DFT results

monoclinic AuNbS₃ (P2₁/m), 2D sheet, 2-layer by r2SCAN+D3(BJ) → cleavage energy 0.48 J/m²
tetragonal U₂Co₂Al (P4/mbm), (100) surface, t_film = 14.0 Å by GGA-PBEsol → work function 3.09 eV
LiNbO3-type ZnTiO3 (R3c), Cd substituting for Zn, 1 in 8 by GGA-PBEsol → substitution energy 0.90 eV
monoclinic Y₃BiTe₂ (C2/m) by BEEF-vdW → volume 30.5 Å³ per atom
tetragonal TiRhCu (I4mm), (110) surface, t_film = 6.7 Å by r²SCAN → surface energy 1.94 J/m²
rhombohedral Ti₂CoAl (R3m), (112̄0) surface, t_film = 4.3 Å by GGA-PBEsol → surface energy 1.93 J/m²
monoclinic SnTiNb₂S₈ (C2), Li on the Sn site (Li_Sn), substituted fraction x = 1/4 by GFN1-xTB (tight binding) → density of states within about 0.4 eV of the Fermi level 0.806 states/eV per atom
YSc3Cu4 (P4/mmm), neutral Y-on-Sc antisite (site 1 of 3), 32-atom cell, from the pure elements by PET-MAD-S 1.6 (machine-learned potential) → formation energy 0.28 eV
tetragonal TaRh₂Al (I4/mmm), (100) surface, t_film = 6.1 Å by HSE06 → density of states within about 0.2 eV of the Fermi level 0.508 states/eV per atom
monoclinic PtAgO₂ (C2/m) by mBEEF → computed band gap 0.28 eV
YRh4Si2 (P42/mnm), Al substituting for Si, 1 in 8 by HSE06 → density of states within about 0.4 eV of the Fermi level 0.438 states/eV per atom
Ag3PSe4 (Pmn21), Be substituting for P, 1 in 4 by r²SCAN → substitution energy 0.33 eV
monoclinic Hf₂ZrS₄Se₂ (Cm), 2D sheet, 2-layer by rVV10 (remark: doubtful) → mean electron effective mass 0.44 electron masses
Nb5Mo (P4/mmm), (110) surface, 6.9 Å film by r²SCAN → work function 4.61 eV
monoclinic UMo₂O₆ (C2/m) by GGA-PBEsol → largest spin moment on one atom 1.473 μB
orthorhombic chromium dioxide (CrO₂) (Pnma) by LAK → density of states within about 0.4 eV of the Fermi level 0.321 states/eV per atom, spin polarisation near the Fermi level 100 %, largest spin moment on one atom 2.320 μB
monoclinic ordered Sr₀.₅Ca₀.₅O₂ (C2/m) by SevenNet-0+D3(BJ) (machine-learned potential) → lowest optical phonon at the zone centre (negative if imaginary) 97.18 cm⁻¹
tetragonal CaAuZn₂Ge (I4mm), neutral Au monovacancy (V_Au), 25-site supercell by r²SCAN → mean outward shift of the defect site's first shell of neighbours -0.102 Å, largest shift of a host atom 0.140 Å
Hf4FeSi (P4/mcc), (101) surface, 8.2 Å film by HSE12s (remark: doubtful: it includes the strain energy of another functional's geometry) → surface energy 2.01 J/m²
triclinic K₂Cu₃Se₄O₁₂ (P1̄), neutral Se monovacancy (V_Se) (site 1 of 2), 42-site supercell by EV93 → net spin moment of the cell 5.992 μB, largest spin moment on one atom 0.648 μB
MgGa (Cmcm), (001) surface, 10.3 Å film by TM (remark: doubtful) → density of states within about 0.2 eV of the Fermi level 0.450 states/eV per atom
Mg4WTe3O16 (C2) by r²SCAN → energy of mixing from MgWO4 and MgTeO4 in the P2/c structure -3.077 meV/atom
tetragonal ScRuPtSn (I4̄m2), (100) surface, t_film = 4.3 Å by HISS → computed band gap 0.00 eV
tetragonal cadmium indate (CdIn₂O₄) (I4₁/amd) by GGA-PBEsol → lattice constant a 6.499 Å, lattice constant c 9.189 Å